Simulation summary

When a neutral Te atom on P's site in H-passivated InP(001) with a 2×2 reconstruction (one H on each dimer, 1.39 nm² cell) is calculated with r2SCAN+rVV10 (remark: this method missed its lab check; includes a rearrangement of the surface), the segregation energy from the ninth atomic layer to the top atomic layer (a covered site) (negative if favourable) is -0.14 eV.
We ran r2SCAN+rVV10 on a neutral N atom on P's site in H-passivated InP(001) with a 2×2 reconstruction (one H on each dimer, 1.39 nm² cell) (remark: this method missed its lab check) and found that its segregation energy from the ninth atomic layer to the top atomic layer (a covered site) (negative if favourable) is -0.61 eV, its segregation energy from the ninth atomic layer to the top atomic layer (a threefold site next to one anion) (negative if favourable) is -0.26 eV, its segregation energy from the ninth atomic layer to the third atomic layer (negative if favourable) is -0.55 eV, its segregation energy from the ninth atomic layer to the fifth atomic layer (negative if favourable) is -0.03 eV and its segregation energy from the ninth atomic layer to the seventh atomic layer (negative if favourable) is -0.14 eV.